| compound | symmetry | functional | cell volume per atom [A^3/atom] |
|---|---|---|---|
| monoclinic Sr2IrO5 | No. 14 | r²SCAN | 13.6 |
| orthorhombic Co2CuGe3 | No. 65 | r²SCAN | 14.0 |
| orthorhombic BaSrGa2Se5 | No. 29 | r²SCAN | 30.0 |
| rocksalt BaO | No. 225 | r²SCAN | 21.3 |
| tetragonal Co4Ni4Pd | No. 139 | r²SCAN | 11.1 |
| orthorhombic CuIr3O8 | No. 71 | r²SCAN | 10.4 |
| FeCr3O6 | R3 | r2SCAN+U | 9.8 |
| monoclinic ScSnSbS5 | No. 11 | r2SCAN+rVV10 | 23.5 |